harmonic transition-state theory on rev-vdW-DF2 gives the reaction Ru(C2H5)Cp(CO)2* → Ru(C2H4)Cp(CO)2* + H* on Ru(10-15) precovered with 8.9 O per nm² (1.69 nm² cell) (remark: this method missed its lab check on clean surfaces' barriers; the layer has a lower arrangement that the search missed; the layer rearranges into a higher form than its reference, and a lower one may exist; the search may have missed a lower arrangement of the layer; may be too fast, as any rise to the separated fragments isn't counted; further bonds break past the saddle) a log10 of the reactive sticking coefficient at 300 °C, neglecting site blocking by the layer of -1.4.